DFT results

formula, functional, activation barrier from the separately adsorbed reactants [eV]
*CH₃CH + *O → *CH₂CH + *OH on Ru(101̄1), RPBE//rev-vdW-DF2, 1.48